PBE+U run on Na3LiFeO3 [Cc] finished: lattice constant a = 10.68 Å, lattice constant b = 5.650 Å, lattice constant c = 8.385 Å, β of the conventional cell = 116.7 °